Computed values

formula; case; theory; theoretical band gap [eV]
FeB-type YNi; (010) surface, 4.1 Å thick; DFT-r2SCAN; 0.0